InGaZnO4 (amorphous, quench rate = 3 K/ps), Zn atom (bonded to 4 O at 1.86 to 2.10 Å), quenched sample no. 8, free of defects by r²SCAN (remark: such values missed their lab check; a learned potential made the glass) → quadrupole coupling C_Q of ⁶⁷Zn -30.7 MHz, field-gradient asymmetry η 0.19
bcc Mo symmetric tilt Σ9 (221)/[1-10] GB with Cu solute, lowest-energy site, one solute atom per 0.89 nm² by r²SCAN → shortest Cu-Mo distance from the solute 2.41 Å, Bader charge of the Cu solute -0.63 e, Voronoi volume of the Cu solute 14.2 Å³
alpha-quartz SiO2 [P3_221], platinum on the silicon site by r2SCAN with HSE06 band edges (remark: spin-orbit coupling matters here, and is left out; less sure for a partly filled d or f shell; the host's gap may be too narrow) → transition level above valence band (+1/0) 1.71 eV, transition level below conduction band (+1/0) 6.08 eV, transition level above valence band (0/-1) 3.72 eV, transition level below conduction band (0/-1) 4.07 eV, transition level above valence band (-1/-2) 5.51 eV, transition level below conduction band (-1/-2) 2.28 eV
gas-phase dissociative ionization e⁻ + Zr(NEtMe) → Zr⁺ + NEtMe + 2 e⁻ by PBE0-D3(BJ)//ωB97X-D3(BJ) (remark: not checked against measurements; a ground state's spin is unsure; an atom's spin-orbit lowering may be too small) → thermochemical threshold energy at 0 K 9.80 eV
silicon (100)-(2×1) with a single hydrogen on each dimer atom, etch step (*Si)2SiH2 + H(g) → (*Si)SiH3 + *Si• (H• breaking the Si-Si back bond; once the site has reacted with 1 H2), cell area 1.18 nm² by r2SCAN+rVV10 → zero-point correction to the reaction energy (from the separated reactants to the product) 0.19 eV
NH2- and NH-covered beta-phase Si3N4(0001) (6.0 and 6.0 per nm², respectively), C atom (in C4H12NSi; bonded to 3 H and Si; one of 2 alike) of the adsorbed product of the step N-H* + SiMe2(NMe2)2 → N-SiMe2(NMe2)* + HNMe2, areal coverage of 0.67 per square nanometer by HSE06 ΔSCF on r2SCAN+rVV10 geometries (remark: not checked against measurements; the product may have lower forms) → core-level C 1s binding-energy shift (relative to C bonded to 3 H and Si in gaseous SiMe2(NMe2)2) -1.27 eV
bare Ru(0001) substrate, ordered monolayer of the alcohol C8H18O (R-OH → RO* + ½ H2, R = octyl), Γ = 3.97 molecules nm⁻², 1/cell by rev-vdW-DF2 (remark: this kind of calculation missed its lab check) → monolayer thickness (from the uncoated surface's top atom to the molecules', not counting H) 9.0 Å
sinoite (Si2ON2), tantalum interstitial defect by G₀W₀@r2SCAN + r2SCAN relaxation energies (remark: a lower state may be missing; spin-orbit coupling matters here, and is left out; less sure for a partly filled d or f shell; an unsure finite-size correction; the host's gap may be too narrow; not converged with the cell's size; not checked against measurements) → transition level above valence band (-2/-3) 6.46 eV
monoclinic HfO2 [P2_1/c], tungsten interstitial defect, charge +3, spin 1/2, about C1 symmetry, nucleus: O with 3 Hf at 2.12 to 2.40 Å and 1 W at 2.13 Å, 2.13 Å from the atom with the most spin by HSE → principal ¹⁷O hyperfine value (smallest in size) 1.27 MHz, principal ¹⁷O hyperfine value (middle in size) 3.61 MHz, principal ¹⁷O hyperfine value (largest in size) -9.65 MHz, core-polarization part of the isotropic ¹⁷O hyperfine coupling 1.92 MHz
a-Al2O3 with an OH site density of 7.2 sites/nm², reaction O-[C3H9Si]* + Mo(NtBu)2(NMe2)2 → O-Mo(NtBu)2(NMe2)* + [C3H9Si]NMe2 (Mo(NtBu)2(NMe2)2 = bis(tert-butylimido)bis(dimethylamido)molybdenum) at a full inhibitor layer of (dimethylamino)trimethylsilane (bound by SiMe3(NMe2) + H* → SiC3H9* + C2H7N; 2.7 per nm²), at a gas pressure of 10 Pa, in a 1.11 nm² simulation cell by transition-state theory on HSE06-D3(BJ)//r2SCAN+rVV10 (remark: not checked against measurements; crowded by its periodic images; one patch of a glass that a learned potential made; the slab has a lower form; with estimated vibrations) → log10 of the net rate per site in s⁻¹, ignoring competing reactions (150 °C) -23.7, log10 of the net rate per site in s⁻¹, ignoring competing reactions (250 °C) -20.2, log10 of the net rate per site in s⁻¹, ignoring competing reactions (350 °C) -17.9
transition state for the gas-phase addition reaction MoOCl4 + H2O → Mo(OH)2Cl4, on the singlet potential energy surface by ωB97X-D3(BJ) → magnitude of the imaginary frequency 1360 cm-1, total Hirshfeld charge on the first reactant's atoms -0.05 e
amorphous-phase Ga2O3, Ga atom (bonded to 5 O at 1.85 to 2.02 Å) (the 3rd highest in coupling of 3 such), quenched sample no. 2, free of defects by HSE06 on r2SCAN geometries (remark: such values missed their lab check; a learned potential made the glass) → quadrupole coupling C_Q of ⁷¹Ga -16.0 MHz
O vacancy with added NH near the interface of amorphous Al2O3 on amorphous InGaZn4O7, in the amorphous Al2O3, 0.1 Å away from interface 1 by TASK (remark: one site in one model; shallow levels aren't counted; the passivant doesn't stay bonded at the defect; includes a wider rearrangement of the stack) → stable charge with the Fermi level at the VBM of amorphous InGaZn4O7 2 e, stable charge with the Fermi level at the CBM of amorphous InGaZn4O7 0.00 e